{"compound": "YCuO3", "space_group": "Pbcm", "method": "r2SCAN meta-GGA", "√⟨u_a²⟩ of Y at 298 K [Å]": 0.064, "b-axis RMS displacement of Y at 298 K [Å]": 0.070, "r.m.s. amplitude of thermal vibration of Y along the c-axis at T = 298 K [Å]": 0.062, "√⟨u_a²⟩ of Cu at 298 K [Å]": 0.074, "b-axis RMS displacement of Cu at 298 K [Å]": 0.061, "r.m.s. amplitude of thermal vibration of Cu along the c-axis at T = 298 K [Å]": 0.056}
{"compound": "HgZnSe2", "space_group": "I-42d", "method": "r2SCAN+rVV10", "r.m.s. amplitude of thermal vibration of Hg along the c-axis at T = 298 K [Å]": 0.183, "rms displacement of Hg perpendicular to c at 298 K [Å]": 0.170, "r.m.s. amplitude of thermal vibration of Zn along the c-axis at T = 298 K [Å]": 0.128, "rms displacement of Zn perpendicular to c at 298 K [Å]": 0.129, "r.m.s. amplitude of thermal vibration of Se along the c-axis at T = 298 K [Å]": 0.123, "rms displacement of Se perpendicular to c at 298 K [Å]": 0.120}
{"compound": "tetragonal GaCrGeO6", "space_group": "P4_2nm, no. 102", "method": "r2SCAN+U", "r.m.s. amplitude of thermal vibration of O along the c-axis at T = 298 K [Å]": 0.060, "rms displacement of O perpendicular to c at 298 K [Å]": 0.068}
{"compound": "monoclinic Sr2HoMoO6", "space_group": "P2_1/c, no. 14", "method": "r2SCAN+U", "√⟨u_a²⟩ of Sr at 298 K [Å]": 0.091, "b-axis RMS displacement of Sr at 298 K [Å]": 0.091, "r.m.s. amplitude of thermal vibration of Sr along the c-axis at T = 298 K [Å]": 0.088, "√⟨u_a²⟩ of Ho at 298 K [Å]": 0.064, "b-axis RMS displacement of Ho at 298 K [Å]": 0.061, "r.m.s. amplitude of thermal vibration of Ho along the c-axis at T = 298 K [Å]": 0.064}
{"compound": "tetragonal CoGa3", "space_group": "P4_2/mnm, no. 136", "method": "r2SCAN meta-GGA", "r.m.s. amplitude of thermal vibration of Co along the c-axis at T = 298 K [Å]": 0.072, "rms displacement of Co perpendicular to c at 298 K [Å]": 0.064, "r.m.s. amplitude of thermal vibration of Ga along the c-axis at T = 298 K [Å]": 0.122, "rms displacement of Ga perpendicular to c at 298 K [Å]": 0.107}
{"compound": "Y3ScO6", "space_group": "Cmc21", "method": "r2SCAN meta-GGA", "√⟨u_a²⟩ of O at 298 K [Å]": 0.086, "b-axis RMS displacement of O at 298 K [Å]": 0.079, "r.m.s. amplitude of thermal vibration of O along the c-axis at T = 298 K [Å]": 0.076}
{"compound": "triclinic MgFeF6", "space_group": "P-1, no. 2", "method": "r2SCAN+U", "√⟨u_a²⟩ of Mg at 298 K [Å]": 0.100, "b-axis RMS displacement of Mg at 298 K [Å]": 0.104, "r.m.s. amplitude of thermal vibration of Mg along the c-axis at T = 298 K [Å]": 0.091, "√⟨u_a²⟩ of Fe at 298 K [Å]": 0.086, "b-axis RMS displacement of Fe at 298 K [Å]": 0.089, "r.m.s. amplitude of thermal vibration of Fe along the c-axis at T = 298 K [Å]": 0.082}
{"compound": "orthorhombic PbVO3Cl", "space_group": "Pnma, no. 62", "method": "r2SCAN+rVV10", "√⟨u_a²⟩ of Pb at 298 K [Å]": 0.112, "b-axis RMS displacement of Pb at 298 K [Å]": 0.135, "r.m.s. amplitude of thermal vibration of Pb along the c-axis at T = 298 K [Å]": 0.128, "√⟨u_a²⟩ of V at 298 K [Å]": 0.097, "b-axis RMS displacement of V at 298 K [Å]": 0.074, "r.m.s. amplitude of thermal vibration of V along the c-axis at T = 298 K [Å]": 0.090}
{"compound": "Ca4Bi2O9", "space_group": "P-3c1", "method": "r2SCAN meta-GGA", "r.m.s. amplitude of thermal vibration of Ca along the c-axis at T = 298 K [Å]": 0.083, "rms displacement of Ca perpendicular to c at 298 K [Å]": 0.078, "r.m.s. amplitude of thermal vibration of Bi along the c-axis at T = 298 K [Å]": 0.066, "rms displacement of Bi perpendicular to c at 298 K [Å]": 0.064, "r.m.s. amplitude of thermal vibration of O along the c-axis at T = 298 K [Å]": 0.090, "rms displacement of O perpendicular to c at 298 K [Å]": 0.085}
{"compound": "rhombohedral Sc2CuAl3", "space_group": "R-3m, no. 166", "method": "r2SCAN meta-GGA", "r.m.s. amplitude of thermal vibration of Sc along the c-axis at T = 298 K [Å]": 0.073, "rms displacement of Sc perpendicular to c at 298 K [Å]": 0.079, "r.m.s. amplitude of thermal vibration of Cu along the c-axis at T = 298 K [Å]": 0.072, "rms displacement of Cu perpendicular to c at 298 K [Å]": 0.097, "r.m.s. amplitude of thermal vibration of Al along the c-axis at T = 298 K [Å]": 0.084, "rms displacement of Al perpendicular to c at 298 K [Å]": 0.073}
{"compound": "trigonal BaBiPtO6", "space_group": "P312, no. 149", "method": "r2SCAN meta-GGA", "r.m.s. amplitude of thermal vibration of O along the c-axis at T = 298 K [Å]": 0.116, "rms displacement of O perpendicular to c at 298 K [Å]": 0.112}
{"compound": "warwickite MgGaO(BO3)", "method": "r2SCAN meta-GGA", "√⟨u_a²⟩ of Mg at 298 K [Å]": 0.067, "b-axis RMS displacement of Mg at 298 K [Å]": 0.071, "r.m.s. amplitude of thermal vibration of Mg along the c-axis at T = 298 K [Å]": 0.076, "√⟨u_a²⟩ of Ga at 298 K [Å]": 0.063, "b-axis RMS displacement of Ga at 298 K [Å]": 0.062, "r.m.s. amplitude of thermal vibration of Ga along the c-axis at T = 298 K [Å]": 0.065}